{"compound": "α-cristobalite SiO₂(101) slab terminated by 4.9 single Si–OH groups per nm² of surface", "system": "etch step (*O)3SiF + HF(g) + iPrOH(g) → (*O)2SiF2 + *OH + CH3(CH(CH3)(OH))(g) (HF breaking the Si-O back bond, with iPrOH as the proton's relay), cell area 1.63 nm²", "method": "transition-state theory on HSE06-D3(BJ)//r²SCAN+rVV10", "remark": "r2SCAN+rVV10 missed its lab check on barriers; a higher saddle may lie on the way; a lower path may exist; the products lie above the transition state", "base-10 logarithm of the first-order rate constant in s⁻¹ for reaction of the adsorbed reactant at 25 °C": -14.8, "base-10 logarithm of the first-order rate constant in s⁻¹ for reaction of the adsorbed reactant at 250 °C": -3.4, "base-10 logarithm of the first-order rate constant in s⁻¹ for reaction of the adsorbed reactant at 600 °C": 2.7}
{"compound": "the aqueous cleavage of the Si-O bond of Si(OSiH3)F2-OSiH3 (a cluster model of SiO2) by HO2⁻ (keeping its O-O bond)", "system": "3 further explicit waters, etchant at 1 mol/L, associative path", "method": "ωB97M-V/C-PCM//B3LYP-D4", "remark": "this method missed its lab check", "Gibbs free energy of activation ΔG‡ at 25 °C for the greatest climb from the reactants or any previously reached minimum (whether or not on the path) [kJ mol⁻¹]": 77.4, "per-bond log10 TST rate (rate in s⁻¹) for 1 M etchant at T = 25 °C": -0.8}
{"compound": "pair of neutral Ge and I atoms in vacuum", "system": "lowest-lying electronic state obtained", "method": "scalar-relativistic r²SCAN", "energy of the second-lowest electron configuration found relative to the lowest at r = 0.8 Å [eV]": 0.29, "energy of the second-lowest electron configuration found relative to the lowest at r = 0.9 Å [eV]": 0.78}
{"compound": "free-standing HfO₂ slab (parent phase: polar orthorhombic Pca21, orientation: (101), cation layers: 8)", "system": "[001] polar axis, 1×2 in-plane cell, 3 F⁻ per 73 Å² cell added to the positive side, each paired with one F replacing O on the negative side", "method": "r²SCAN+rVV10", "remark": "not checked against measurements", "bulk-normalized polar displacement at the slab center (component along the bulk polarization) [%]": 134, "modulus of the in-plane polar displacement u_IP (cations relative to anions, slab centre) [Å]": 0.237, "mid-film polar displacement δ_z (cations relative to anions, z toward the positive face) [Å]": 0.304}
{"compound": "short-circuited MoN(0001)/GaN(0001)/MoN(0001) capacitor with a wurtzite film and N-terminated electrodes", "system": "8-cation-layer film, MoN electrodes (NiAs structure) strained to the film's lattice, monodomain, sharp interfaces", "method": "PBEsol in Quantum ESPRESSO on r²SCAN+rVV10 geometries", "remark": "not checked against measurements; an electrode reconstructed; carriers spilled into the film in r2SCAN+rVV10, so barriers and fields reflect a pinned band edge, not the interface", "internal electric field along the film normal (positive along the polarization) [MV/cm]": 11.7}
{"compound": "the gas-phase reaction Al(dmap)Cl2 → Al(CH3N(CH2)CH3)Cl2 + CH3CHO", "system": "dmap: 1-dimethylamino-2-propoxide", "method": "transition-state theory on r²SCAN-D4//PBE0-D3(BJ) with Lindemann falloff", "remark": "the same calculation in ωB97M-V missed its lab check on main-group rates; the saddle lies below the separated products", "base-10 logarithm of the reaction rate constant in s⁻¹ at 300 °C in N₂ at 100 Pa": -8.2}
{"compound": "CO2 adsorbed on hydroxylated wurtzite ZnO(10-10), with 3.0 terminal OH, 3.0 bridging OH and 3.0 H2O per nm²", "system": "coverage 0.75 per nm², intact", "method": "ωB97M-V//r²SCAN+rVV10", "remark": "not checked against measurements; at best metastable, as a reacted form is lower in r2SCAN+rVV10", "adsorption energy E_ads (negative = exothermic) [eV]": -0.35}
{"compound": "tetragonal (P42/nmc) HfO2 with Ba on 9.38% of the cation sites and compensating vacancies on 4.69% of the O sites", "system": "stress-free, one quasi-random Hf29Ba3O61 cell", "method": "GGA-PBEsol", "remark": "the same calculation in r2SCAN+rVV10 missed its lab check; a more distorted form of the stress-free polar phase is lower; the tetragonal cell is distorted, and is tetragonal only on average", "total energy relative to the ferroelectric orthorhombic phase (Pca21) [meV per formula unit]": -67.4}
{"compound": "the reaction CNH2* → NH2* + C* on Mo(110)", "method": "rev-vdW-DF2", "TS C···N distance (bond cleavage) [Å]": 2.08, "ν‡ (magnitude of the imaginary frequency, fixed slab) [1/cm]": 435, "Bader charge on the adsorbate in the transition state (net) [e]": -1.27, "zero-point vibrational energy correction to the forward reaction barrier [eV]": -0.10}
{"compound": "β-Si₃N₄ (0001) facet functionalized with NH₂ at 6.0/nm² and NH at 6.0/nm²", "system": "I atom (bonded to Hf; accepting 2 H bonds from N; one of 4 alike) of intact adsorbed HfI4, at a coverage of 0.67/nm²", "method": "r²SCAN ΔSCF on r²SCAN+rVV10 geometries", "remark": "its lab check passed, but had no case like this", "I 3d5/2 XPS binding energy referred to the vacuum level of the surface before adsorption and calibrated to a single measured peak [eV]": 623.41}
{"compound": "non-crystalline Al₂O₃ with 7.2 surface OH groups per square nanometer", "system": "MoCl5 adsorbed on a full inhibitor layer of pyrrole (bound by pyrrole + OH* → C4H4N* + H2O; 2.7 per nm²), surface cell area 1.11 nm²", "method": "optB88-vdW//r²SCAN+rVV10", "remark": "not checked against measurements; one patch of a glass that a learned potential made; the slab has a lower form", "adsorption energy of the intact molecule, negative when bound [eV]": -1.54}
{"compound": "ZrO₂(1̄11) (monoclinic, clean surface)", "system": "Si atom (in H6NSi2; bonded to 3 H and N; one of 2 alike) of reacted trisilylamine (split into SiH3 (on O) and H6NSi2 (on Zr)), at a coverage of 0.75/nm²", "method": "HSE06 ΔSCF on r²SCAN+rVV10 geometries", "remark": "its lab check passed, but had no case like this; other products may be lower", "Si 2p3/2 XPS binding energy referred to the vacuum level of the surface before adsorption and calibrated to a single measured peak [eV]": 105.86}